First-principles data

| Crystal | Symmetry | System | Functional | Remark | Result |
|---|---|---|---|---|---|
| HfO2 | Pca21 | substitutional N impurity at the O site, charge 0, spin 1/2, on the O site with 3 Hf at a mean 2.10 Å, about C1 symmetry, nucleus: O with 4 Hf at 2.12 to 2.26 Å, 2.8 Å from the atom with the most spin | r²SCAN on HSE06 geometries | the electron may be partly the host's own; in a test radical the isotropic part was over 25% off the all-electron value | isotropic ¹⁷O hyperfine coupling a -9.85 MHz; axial ¹⁷O hyperfine coupling b (A∥ = a + 2b) -4.61 MHz |
| alpha-quartz SiO2 | P3221 | oxygen divacancy, charge -1, spin 1/2, about C2 symmetry, nucleus: O with 2 Si at 1.62 Å, 6.03 Å from the atom with the most spin, mean of 2 alike | DD-PBE0 on HSE06 geometries | - | isotropic ¹⁷O hyperfine coupling a -3.12 MHz; axial ¹⁷O hyperfine coupling b (A∥ = a + 2b) -0.15 MHz; quadrupole coupling eQVzz/h of ¹⁷O -5.65 MHz; net spin on the atom (in its Voronoi cell) 0.001 electrons |